DFT results

orthorhombic Ga5AlP6 [C222, orthorhombic], (001)-plane biaxial strain: +1.2%
functional: GFN1-xTB (tight binding)
average volume per atom: 22.6 Å³ per atom

tetragonal In4N2PAs [I-42m, tetragonal]
functional: PET-OMAD-S (machine-learned potential)
average volume per atom: 20.6 Å³ per atom